DFT results

compound	case	method	remark	result
a-SiO2 (4.1 OH/nm²)	band of the Si-O stretch of O bonded to Hf and Si (mixed with the Si-O stretch of OH bonded to Si; motion of the slab's own bonds; the higher in wavenumber of 2 such; one mode per cell) at the reacting site after the step O-H* + O-Hf(C5H5)(NMe2)2* → (O)2Hf(C5H5)(NMe2)* + HNMe2 (earlier: HfCp(NMe2)3 binds at O-H and loses NMe2 as HNMe2), 1.5 nm² cell	rev-vdW-DF2	one small patch, and a learned potential made the glass; the product may have lower forms	mean length of the stretching bonds 1.630 Å
2×1-reconstructed (100) face of germanium with one hydrogen atom chemisorbed on every dimer atom	band of the symmetric N-C stretch of CH3 bonded to N (mixed with the rock of CH3 bonded to N; one mode per cell) at the reacting site after the step Ge-H* + SiMe3(NMe2) → Ge-NMe2* + SiHMe3, 1.3 nm² cell	r²SCAN+rVV10	the product may have lower forms	mean length of the stretching bonds 1.453 Å; Cartesian force constant between the bond's two atoms (along the bond) 20.1 eV/Å²; share of the named motion in the band 55 %
bare silicon (001) surface with a 2×1 reconstruction	band of the Ge-H stretch of GeH bonded to three Si (one mode per cell) at the reacting site after the step GeH4(g) → GeH3* + H* (at neighbouring atoms of two dimers in one row (bare Ge and bare Ge)), 2.4 nm² cell	r²SCAN+rVV10	the product may have lower forms	mean length of the stretching bonds 1.542 Å; Cartesian force constant between the bond's two atoms (along the bond) 14.8 eV/Å²
hydroxylated α-Al2O3(0001), with 15.3 bridging OH per nm²	band of the O-H stretch of weakly hydrogen-bonded OH bonded to two Al (2 modes per cell) at the reacting site after the step O-H* + SiCl4 → O-SiCl3* + HCl, 1.4 nm² cell	r²SCAN+rVV10	the product may have lower forms	mean length of the stretching bonds 0.959 Å; Cartesian force constant between the bond's two atoms (along the bond) 49.5 eV/Å²; hydrogen-bond length from H to Cl 2.29 Å
NH2/NH-terminated β-Si3N4(0001) (6.0 NH2 nm⁻², 6.0 NH nm⁻²)	band of the antisymmetric C-H stretch of CH3 bonded to Si (4 modes per cell) at the reacting site after the step N-H* + SiMe2(NMe2)2 → N-SiMe2(NMe2)* + HNMe2, 1.5 nm² cell	PBEsol	the product may have lower forms	mean length of the stretching bonds 1.104 Å
(2×1)-reconstructed Si0.5Ge0.5(001) surface terminated with hydrogen except at the reaction site	band of the Si-Si stretch of SiH3 bonded to Si (mixed with the motion of the slab's own bonds; 2 modes per cell) at the reacting site after the step Si2H6(g) → SiH3* + SiH3* (at the two atoms of one dimer (bare Si and bare Si)), 2.5 nm² cell	PBEsol	the product may have lower forms	mean length of the stretching bonds 2.337 Å